{"compound": "amorphous In-Ga-Zn oxide (In:Ga:Zn = 1:1:4)", "system": "O vacancy (charge +1; the missing O was bonded to 1 In and 3 Zn; nearest metals Zn at 1.7 Å, Zn at 1.7 Å, Zn at 1.9 Å, In at 2.4 Å and Ga at 3.6 Å)", "method": "r2SCAN", "remark": "not checked against measurements; a learned potential made the glass; this form is never the stable one in HSE06", "standard deviation of the full EPR spectrum due to In, Ga and H hyperfine splittings [mT]": 8.5, "rms EPR linewidth ΔB_rms (whole pattern, In, Ga and H hyperfine structure, top-contributing nucleus left out) [mT]": 6.8, "spin participation ratio (as a fraction of a cell of about 160 atoms)": 0.077}
{"compound": "low-density non-crystalline InGaZnO4 (mass density 5.53 g/cm³)", "system": "O vacancy (charge +1; the missing O was bonded to 1 Ga and 2 Zn; nearest metals Ga at 1.6 Å, Zn at 1.9 Å, Ga at 3.0 Å, Zn at 3.2 Å and Ga at 3.7 Å)", "method": "HSE06 on r²SCAN geometries", "remark": "not checked against measurements; a learned potential made the glass; this form is never the stable one in HSE06", "standard deviation of the full EPR spectrum due to In, Ga and H hyperfine splittings [mT]": 54.4, "rms EPR linewidth ΔB_rms (whole pattern, In, Ga and H hyperfine structure, top-contributing nucleus left out) [mT]": 4.2, "spin participation ratio (as a fraction of a cell of about 170 atoms)": 0.036}
{"compound": "amorphous oxide of Ga and Zn in the atomic ratio 5:1", "system": "O vacancy (charge +1; the missing O was bonded to 3 Ga; nearest metals Ga at 1.8 Å, Ga at 1.9 Å, Ga at 2.5 Å, Zn at 3.1 Å and Ga at 3.4 Å)", "method": "HSE06 on r²SCAN geometries", "remark": "not checked against measurements; a learned potential made the glass; this form is never the stable one in HSE06", "standard deviation of the full EPR spectrum due to In, Ga and H hyperfine splittings [mT]": 81.3, "rms EPR linewidth ΔB_rms (whole pattern, In, Ga and H hyperfine structure, top-contributing nucleus left out) [mT]": 21.3, "spin participation ratio (as a fraction of a cell of about 170 atoms)": 0.033}
{"compound": "amorphous oxide of Ga and Zn in the atomic ratio 1:2", "system": "O vacancy holding one H (charge 0; as H on metal; the missing O was bonded to 3 Ga; nearest metals Ga at 1.7 Å, Ga at 1.9 Å, Ga at 2.1 Å, Zn at 2.6 Å and Zn at 3.4 Å)", "method": "r2SCAN", "remark": "not checked against measurements; a learned potential made the glass; it may ionize in a larger cell; this form is never the stable one in HSE06", "standard deviation of the full EPR spectrum due to In, Ga and H hyperfine splittings [mT]": 85.4, "rms EPR linewidth ΔB_rms (whole pattern, In, Ga and H hyperfine structure, top-contributing nucleus left out) [mT]": 8.9, "spin participation ratio (as a fraction of a cell of about 160 atoms)": 0.041}
{"compound": "amorphous oxide of In and Zn in the atomic ratio 1:3", "system": "O vacancy (charge +1; the missing O was bonded to 1 In and 3 Zn; nearest metals Zn at 1.9 Å, Zn at 2.0 Å, Zn at 2.1 Å, In at 2.2 Å and Zn at 3.1 Å)", "method": "r2SCAN", "remark": "not checked against measurements; a learned potential made the glass; it may ionize in a larger cell; this form is never the stable one in HSE06", "standard deviation of the full EPR spectrum due to In, Ga and H hyperfine splittings [mT]": 31.1, "rms EPR linewidth ΔB_rms (whole pattern, In, Ga and H hyperfine structure, top-contributing nucleus left out) [mT]": 4.2, "spin participation ratio (as a fraction of a cell of about 150 atoms)": 0.091}
{"compound": "amorphous oxide of Ga and Zn in the atomic ratio 1:1", "system": "O vacancy holding one H (charge 0; as H on metal; the missing O was bonded to 1 Ga and 3 Zn; nearest metals Zn at 2.0 Å, Zn at 2.0 Å, Ga at 2.0 Å, Zn at 2.1 Å and Zn at 3.6 Å)", "method": "r2SCAN", "remark": "not checked against measurements; a learned potential made the glass; this form is never the stable one in HSE06", "standard deviation of the full EPR spectrum due to In, Ga and H hyperfine splittings [mT]": 78.3, "rms EPR linewidth ΔB_rms (whole pattern, In, Ga and H hyperfine structure, top-contributing nucleus left out) [mT]": 5.2, "spin participation ratio (as a fraction of a cell of about 160 atoms)": 0.042}
{"compound": "amorphous In-Ga-Zn oxide (In:Ga:Zn = 1:3:6)", "system": "O vacancy (charge +1; the missing O was bonded to 1 In, 1 Ga and 2 Zn; nearest metals Ga at 1.8 Å, In at 2.0 Å, Zn at 2.1 Å, Zn at 2.1 Å and Zn at 3.5 Å)", "method": "HSE06 on r²SCAN geometries", "remark": "not checked against measurements; a learned potential made the glass; this form is never the stable one in HSE06", "standard deviation of the full EPR spectrum due to In, Ga and H hyperfine splittings [mT]": 80.7, "rms EPR linewidth ΔB_rms (whole pattern, In, Ga and H hyperfine structure, top-contributing nucleus left out) [mT]": 31.3, "spin participation ratio (as a fraction of a cell of about 150 atoms)": 0.040}
{"compound": "amorphous In-Ga-Zn-O (In:Ga:Zn = 2:1:3)", "system": "interstitial H (charge 0; as H on metal; nearest metals Zn at 1.7 Å, Zn at 1.7 Å, Zn at 2.6 Å, Zn at 2.8 Å and Zn at 3.1 Å)", "method": "HSE06 on r²SCAN geometries", "remark": "not checked against measurements; a learned potential made the glass; this form is never the stable one in HSE06", "standard deviation of the full EPR spectrum due to In, Ga and H hyperfine splittings [mT]": 10.7, "rms EPR linewidth ΔB_rms (whole pattern, In, Ga and H hyperfine structure, top-contributing nucleus left out) [mT]": 4.5, "spin participation ratio (as a fraction of a cell of about 160 atoms)": 0.062}
{"compound": "amorphous In-Ga-Zn oxide (In:Ga:Zn = 1:3:2)", "system": "O vacancy (charge +1)", "method": "HSE06 on r²SCAN geometries", "remark": "not checked against measurements; a learned potential made the glass; such forms are almost never the stable ones; some sites may ionize in a larger cell", "second-moment width √M2 of the whole EPR spectrum from In, Ga and H hyperfine couplings (mean value for 35 sites) [mT]": 157.0, "total In, Ga and H hyperfine broadening of the ESR signal (1σ), lowest of 35 sites [mT]": 35.7, "highest root-mean-square width of the overall ESR hyperfine envelope from In, Ga and H nuclei among 35 sites [mT]": 548.1, "SD (1σ) of the rms width of the whole EPR hyperfine pattern (In, Ga and H nuclei, 35 sites) [mT]": 148.4}
{"compound": "amorphous In-Ga-Zn oxide (In:Ga:Zn = 1:2:1)", "system": "interstitial H (charge 0; as H on metal; nearest metals Zn at 1.7 Å, Ga at 2.3 Å, Ga at 2.6 Å, Ga at 2.9 Å and Ga at 3.0 Å)", "method": "r2SCAN", "remark": "not checked against measurements; a learned potential made the glass; this form is never the stable one in HSE06", "standard deviation of the full EPR spectrum due to In, Ga and H hyperfine splittings [mT]": 18.6, "rms EPR linewidth ΔB_rms (whole pattern, In, Ga and H hyperfine structure, top-contributing nucleus left out) [mT]": 3.8, "spin participation ratio (as a fraction of a cell of about 170 atoms)": 0.033}
{"compound": "amorphous oxide of In and Ga in the atomic ratio 1:5", "system": "O vacancy (charge +1; the missing O was bonded to 1 In and 2 Ga; nearest metals Ga at 1.8 Å, Ga at 2.0 Å, In at 2.1 Å, Ga at 3.6 Å and Ga at 3.6 Å)", "method": "r2SCAN", "remark": "not checked against measurements; a learned potential made the glass; this form is never the stable one in HSE06", "standard deviation of the full EPR spectrum due to In, Ga and H hyperfine splittings [mT]": 91.3, "rms EPR linewidth ΔB_rms (whole pattern, In, Ga and H hyperfine structure, top-contributing nucleus left out) [mT]": 54.1, "spin participation ratio (as a fraction of a cell of about 180 atoms)": 0.039}
{"compound": "amorphous oxide of In and Zn in the atomic ratio 1:1", "system": "O vacancy (charge +1; the missing O was bonded to 3 In and 1 Zn; nearest metals In at 2.1 Å, In at 2.5 Å, Zn at 2.6 Å, In at 2.9 Å and Zn at 3.4 Å)", "method": "LAK on r²SCAN geometries", "remark": "not checked against measurements; a learned potential made the glass; it may ionize in a larger cell; this form is never the stable one in HSE06", "standard deviation of the full EPR spectrum due to In, Ga and H hyperfine splittings [mT]": 436.2, "rms EPR linewidth ΔB_rms (whole pattern, In, Ga and H hyperfine structure, top-contributing nucleus left out) [mT]": 30.3, "spin participation ratio (as a fraction of a cell of about 160 atoms)": 0.047}
{"compound": "amorphous oxide of Ga and Zn in the atomic ratio 1:5", "system": "O vacancy holding two H (charge +1; as two H on metals; the missing O was bonded to 2 Ga and 1 Zn; nearest metals Ga at 1.7 Å, Zn at 1.8 Å, Ga at 2.9 Å, Zn at 3.5 Å and Zn at 3.5 Å)", "method": "LAK on r²SCAN geometries", "remark": "not checked against measurements; a learned potential made the glass; this form is never the stable one in HSE06", "standard deviation of the full EPR spectrum due to In, Ga and H hyperfine splittings [mT]": 14.6, "rms EPR linewidth ΔB_rms (whole pattern, In, Ga and H hyperfine structure, top-contributing nucleus left out) [mT]": 1.7, "spin participation ratio (as a fraction of a cell of about 150 atoms)": 0.046}
{"compound": "amorphous In-Ga-Zn-O (In:Ga:Zn = 2:1:1)", "system": "O vacancy (charge +1; the missing O was bonded to 3 In and 1 Zn; nearest metals In at 1.9 Å, Zn at 2.2 Å, In at 2.3 Å, In at 2.4 Å and Ga at 3.3 Å)", "method": "LAK on r²SCAN geometries", "remark": "not checked against measurements; a learned potential made the glass; this form is never the stable one in HSE06", "standard deviation of the full EPR spectrum due to In, Ga and H hyperfine splittings [mT]": 308.1, "rms EPR linewidth ΔB_rms (whole pattern, In, Ga and H hyperfine structure, top-contributing nucleus left out) [mT]": 49.1, "spin participation ratio (as a fraction of a cell of about 170 atoms)": 0.046}
{"compound": "amorphous In-Ga-Zn oxide (In:Ga:Zn = 2:3:1)", "system": "O vacancy (charge +1; the missing O was bonded to 3 In; nearest metals In at 1.7 Å, In at 2.2 Å, In at 2.3 Å, Ga at 3.1 Å and Zn at 3.4 Å)", "method": "r2SCAN", "remark": "not checked against measurements; a learned potential made the glass; this form is never the stable one in HSE06", "standard deviation of the full EPR spectrum due to In, Ga and H hyperfine splittings [mT]": 295.8, "rms EPR linewidth ΔB_rms (whole pattern, In, Ga and H hyperfine structure, top-contributing nucleus left out) [mT]": 54.1, "spin participation ratio (as a fraction of a cell of about 170 atoms)": 0.048}
{"compound": "amorphous In-Ga-Zn oxide (In:Ga:Zn = 1:4:1)", "system": "O vacancy (charge +1; the missing O was bonded to 1 In and 2 Ga; nearest metals In at 1.6 Å, Ga at 2.6 Å, Ga at 3.1 Å, Zn at 3.3 Å and Ga at 3.4 Å)", "method": "HSE06 on r²SCAN geometries", "remark": "not checked against measurements; a learned potential made the glass; this form is never the stable one in HSE06", "standard deviation of the full EPR spectrum due to In, Ga and H hyperfine splittings [mT]": 731.8, "rms EPR linewidth ΔB_rms (whole pattern, In, Ga and H hyperfine structure, top-contributing nucleus left out) [mT]": 13.3, "spin participation ratio (as a fraction of a cell of about 170 atoms)": 0.019}